Simulation summary

| Crystal | Space group | System | Functional | Remark | Result |
|---|---|---|---|---|---|
| orthorhombic LaMgRh | Pnma | r2SCAN structure, axes b < a < c | PBEsol | - | ballistic conductance per area (across the (111) plane) 0.317 ×10¹⁵ S/m² |
| gaseous HfCl(NH2)2 | - | name: diamidochlorohafnium | binary-encounter-Bethe (BEB) theory on Hartree-Fock orbitals with an ωB97M-V threshold | not checked against measurements; Hartree-Fock's electronic state may differ from DFT's | peak total electron-impact ionization cross section 12.9 Å²; electron energy at the peak of the ionization cross section 70 eV |
| an adlayer of TiCp on N/Ti-terminated TiN(100) | - | 1.07 nm² cell | optB88-vdW//rev-vdW-DF2 | not checked against measurements; lies above a mixture of thinner and denser layers in rev-vdW-DF2 | mean formation energy per adsorbate (1.9 per nm², against Ti(s), CH4(g) and H2(g)) 4.45 eV |
| gas-phase ion-pair formation e⁻ + ZnH(tBu) → Zn(tBu)⁺ + H⁻ + e⁻ | - | - | ωB97M-V//ωB97X-D3(BJ) | not checked against measurements | thermochemical threshold energy at 0 K 9.05 eV |
| amorphous oxide with a metal composition of In:Ga:Zn = 4:1:1 | - | O atom (bonded to 3 In and 1 Zn; 3.74 Å from the defect) at interstitial H (charge -1; as a hydroxyl; nearest metals In at 2.4 Å, Zn at 2.6 Å, In at 2.8 Å, In at 2.8 Å and In at 3.1 Å) | HSE06 on r2SCAN geometries | such values missed their lab check; a learned potential made the glass; metals trap two of the electrons, and in HSE06 such forms are almost never as stable as charge +1; includes a lasting rearrangement of the glass | quadrupole coupling C_Q of ¹⁷O 2.36 MHz |
| organosilicate glass (SiCOH) with two methyl groups to three Si (modelled as Si27C18O45H54) | - | one HF molecule, at one cell's lowest site, centred 1.47 Å from the nearest atom of the undisturbed glass, closest contact H to O 1.62 Å | r2SCAN on r2SCAN+rVV10 geometries | not checked against measurements; the glass is a bond-switching model | solution energy (from the free gas, negative if bound) -0.47 eV |
| NH2 adsorbed on Mo(110) already carrying 7.1 CO adsorbates per square nanometre | - | 1.12 nm² cell | optB88-vdW//rev-vdW-DF2 | the same calculation in rev-vdW-DF2 missed its lab check on clean surfaces | formation energy (against NH3(g) and H2(g)) -1.38 eV; change in adsorption energy from the clean surface (positive if weaker) -0.11 eV |
| Si(001)-(2×1) surface covered with adsorbed hydrogen | - | band of the Ge-H stretch of GeH bonded to B, Ge and two Si (one mode per cell) at the reacting site after the step BH3(g) + H* → BH2* + H2(g) (at a surface Ge atom next to Ge), 2.4 nm² cell | PBEsol | not checked against measurements; the product may have lower forms | infrared intensity (per cell, field normal to the surface) 11 km/mol |
| reactant complex of the gas-phase reaction Al(CH3CH(CH3)O)(CH3)2 + B(OH)(OSiH3)2 → Al(OB(OSiH3)2)(CH3CH(CH3)O)(CH3) + CH4 | - | singlet; second reactant: a molecular model of boron's hydroxyl; surface modeled: silica | r2SCAN-D4//ωB97X-D3(BJ) | not checked against measurements | enthalpy at 298 K relative to the separated reactants -122.4 kJ/mol |
| H-terminated Si(001)-(2×1) except at the reaction site | - | reaction SiH3CH3(g) → SiH3* + CH3* (dissociative adsorption; SiH3 goes to the Ge atom and CH3 to the Si atom) at neighbouring atoms of two dimers in one row (bare Si and bare Ge), 2.36 nm² cell | rev-vdW-DF2//r2SCAN+rVV10 | not checked against measurements | adsorption energy before reaction (negative if bound) -0.67 eV; reaction energy (from the separated reactants to the product) -2.27 eV |
| pristine NiAl(110) | - | N atom (bonded to 2 C and Al, and to Al of the surface; one of 2 alike) of intact adsorbed Al(NMe2)3, coverage 1.08 per nm² | r2SCAN on r2SCAN+rVV10 geometries | - | Bader charge of N (ground state) -1.57 e; Bader charge of N (with the core hole, counting its charge) -1.35 e; adsorbate's gain of Bader electrons with the core hole (which overstates the charge transfer) 0.42 |
| amorphous oxide with a metal composition of In:Ga:Zn = 1:3:2 | - | O atom (bonded to 1 In and 3 Zn; to 1 In and 2 Zn without the defect; 2.73 Å from the defect) at interstitial H (charge -1; as H on metal; nearest metals In at 1.8 Å, Ga at 2.7 Å, Ga at 2.7 Å, Zn at 2.8 Å and Zn at 2.9 Å) | HSE06 on r2SCAN geometries | such values missed their lab check; a learned potential made the glass; usually not the lowest form at this charge | quadrupole coupling C_Q of ¹⁷O -2.65 MHz |
| H-decorated O vacancy near the interface of amorphous Al2O3 on amorphous InGaZn4O7 | - | 0.1 Å into the amorphous Al2O3 from interface 1 | HSE06 | one site in one model; the passivant doesn't stay bonded at the defect; its depth differs with its charge; this method missed its lab check | isotropic Zn-67 hyperfine coupling of the atom with the most spin (charge state +2) 392.0 MHz |
| Al-terminated L12 Al3Sc(110) with a flat, clean surface | - | primitive surface cell | r2SCAN + Boltzmann transport | this method missed its lab check on pure metals | diffuseness 1 - p of electron scattering (share of drift momentum lost, 0 if specular) 0.140; added resistivity times thickness per surface of a thick film (averaged over current directions) 3.45 μΩ cm nm; added resistivity times thickness per surface of a thick film (current along [001]) 4.03 μΩ cm nm; added resistivity times thickness per surface of a thick film (current along [1-10]) 2.87 μΩ cm nm; diffuseness 1 - p of electron scattering (share of drift momentum lost, 0 if specular) (before relaxation) 0.159; added resistivity times thickness per surface of a thick film (if it were fully diffuse) 24.74 μΩ cm nm |
| low-density amorphous InGaZnO4 (4.75 g/cm³) | - | Ga atom (bonded to 4 O; 3.61 Å from the defect) at interstitial H (charge -1; as H on metal; nearest metals Ga at 1.5 Å, Ga at 3.6 Å, Ga at 3.6 Å and Zn at 3.9 Å) | r2SCAN | not checked against measurements; a learned potential made the glass; usually not the lowest form at this charge; without the cell's charged background, about 0.2 eV higher per unit of positive charge; with the core hole its sign may differ | initial-state Ga 1s binding-energy shift (relative to its element's mean in the defect-free film) -0.61 eV; initial-state Ga 1s binding-energy shift (relative to the same atom without the defect) -0.07 eV |
| reaction cyclo[CH2CH2CH2CHCHCH]* → chd* + H* on Mo/N-terminated β-Mo2N(001) | - | chd: 1,3-cyclohexadiene | rev-vdW-DF2 | not checked against measurements | reaction energy (each species adsorbed separately) -0.29 eV |
| vacancy of Ba paired with a vacancy of O at the 180° domain wall on (100) in tetragonal BaTiO3 | - | with a and b clamped to SrTiO3, charge 0, defect at (0, 0, 0) and (-0.5, -0.5, 0) of the non-polar parent's cell, one defect per 65 Å² of wall, wall moving held flat | HSE06 on r2SCAN+rVV10 geometries | not checked against measurements; may not be converged with the cell's length | barrier for the same area of wall without the defect 0.413 eV |
| α-quartz SiO2 | P3221 | As on the Si site next to H at an interstitial site, charge +1, spin 1/2, about C1 symmetry, nucleus: O with 1 Si at 1.65 Å and 1 As at 1.72 Å, 1.72 Å from the atom with the most spin | HSE06 | this charge is never the stable one | net p spin on the atom (in its PAW sphere) 0.033 electrons |
| gaseous NH2OH | - | name: hydroxylamine | r2SCAN-D4//ωB97X-D3(BJ) | - | adiabatic ionization energy 8.88 eV |
| Ta–F bond cleavage in adsorbed TaF, leaving Ta* and F*, on Al3Ta(110) with Al termination | - | - | rev-vdW-DF2 | - | Ta-F distance in the transition state (breaking bond) 3.05 Å; magnitude of the transition state's imaginary frequency (rigid slab) 148 cm-1; net Bader charge on the adsorbate in the transition state -1.37 e; zero-point correction to the forward barrier -0.02 eV |
| clean Cu(111) | - | (cyclopentadienyl)tris(dimethylamido)hafnium adsorbed on a full inhibitor layer of butyl(dimethylamino)dimethylsilane (bound by SiMe2(nBu)(NMe2) → SiC8H20N* + ½ H2; 1.3 per nm²), 1.48 nm² cell, gas at 10 Pa | transition-state theory on r2SCAN+rVV10 | not checked against measurements; with estimated vibrations | log10 of the equilibrium fractional coverage by the intact molecule, ignoring reactions (250 °C) -7.1 |
| HfZrO4 | Pc | La on Zr's site, polar orthorhombic phase, Hf and Zr in alternate (001) planes, charge +2, spin 3/2, about C1 symmetry, nucleus: O with 2 Hf at 2.08 to 2.09 Å, 1 O at 2.29 Å and 1 La at 2.43 Å, 4.4 Å from the atom with the most spin | HSE06 | a lower, rearranged state exists; the ground state is unsure; the defect's images may have set the spin's place | principal ¹⁷O hyperfine value (smallest in size) 1.71 MHz; principal ¹⁷O hyperfine value (middle in size) 2.39 MHz; principal ¹⁷O hyperfine value (largest in size) -57.7 MHz; core-polarization part of the isotropic ¹⁷O hyperfine coupling 17.2 MHz |
| fluorinated (111) surface of cubic bixbyite In2O3, 3.4 F atoms/nm² | - | reaction InBr* + 2 F* → In vacancy + InF2Br(g) at a top In atom (originally bonded to 3 O and 3 F), 1.78 nm² cell | RPBE//r2SCAN+rVV10 | not checked against measurements | desorption energy of the etch product 3.36 eV |
| reactant complex of the gas-phase reaction Al(CH3CH(CH3)O)(CH3)2 + cyclo[OSiH2OSiH2OSiH2] → Al(OSiH2OSiH2OSiH2CH3)(CH3CH(CH3)O)(CH3) | - | singlet; second reactant: a molecular model of a siloxane ring of three Si; surface modeled: silica | PW6B95-D3(BJ)//ωB97X-D3(BJ) | not checked against measurements | enthalpy at 298 K relative to the separated reactants -98.0 kJ/mol |
| P21/c monoclinic phase of Hf0.5Zr0.5O2 with In dopants on 12.5% of cation sites and Nb co-dopants on 12.5% | - | stress-free, one quasi-random Hf12Zr12In4Nb4O64 cell | r2SCAN+rVV10 | - | monoclinic angle 98.9 degrees; volume per cation site 34.48 Å³ |
| gas-phase dissociative electron attachment e⁻ + Hf(NH2)2(NMe2) → Hf(NH2)2⁻ + NMe2 | - | - | r2SCAN-D4//ωB97X-D3(BJ) | not checked against measurements | thermochemical threshold energy at 0 K 3.68 eV |
| cubic RhAl | Pm-3m | freestanding 0.63 nm thick membrane with (110) surface orientation, made, 3 atomic layers, with 8 H atoms/nm² adsorbed in an ordered layer on the top face | PBEsol on rescaled r2SCAN geometries | - | density of states at the Fermi level (per atom of the conductor) 0.419 states/(eV atom) |
| OH⁻-mediated Si–Ge bond scission in the SiGe model cluster SiH3-GeH3 in water | - | 3 further explicit waters, etchant at 1 mol/L, associative path | r2SCAN-D4/SMD//B3LYP-D4 | this method missed its lab check; no saddle was found, so a constrained structure stands in for it; in ωB97M-V/SMD it lies below a neighboring minimum, so is no barrier from that side | Gibbs energy of the second transition state relative to the separated reactants (Si-Ge breaks, 25 °C) 30.4 kJ/mol |
| reaction RuCl2(CO)3(g) + e⁻ → RuCl(CO)3⁺(g) + Cl(g) + 2e⁻ | - | - | PBE0-D3(BJ)//ωB97X-D3(BJ) | not checked against measurements | thermochemical threshold energy at 0 K 11.01 eV |
| monoclinic HfO2 | P21/c | C on the O site next to N on the O site, charge 0, spin 1/2, on the O site with 4 Hf at a mean 2.20 Å and the O site with 3 Hf at a mean 2.08 Å, about C1 symmetry, nucleus: Hf with 6 O at 2.05 to 2.25 Å and 1 N at 2.55 Å, 3.87 Å from the atom with the most spin | PBEsol on HSE06 geometries | this charge is never the stable one | net spin on the atom (in its Voronoi cell) 0.019 electrons |
| the gas-phase dissociation CHClI → CHCl + I | - | - | ωB97M-V//ωB97X-D3(BJ) | not checked against measurements; a ground state's spin is unsure | bond dissociation energy at 0 K 2.24 eV |
| HCO adsorbed on Ru(10-15) precovered with 0.6 cymene per nm² | - | 1.69 nm² cell, cymene: p-cymene | r2SCAN+rVV10//rev-vdW-DF2 | the same calculation in rev-vdW-DF2 missed its lab check on clean surfaces; the search may have missed a lower arrangement of the layer; the clean surface's cell may differ in width | change in adsorption energy from the clean surface (positive if weaker) 0.00 eV |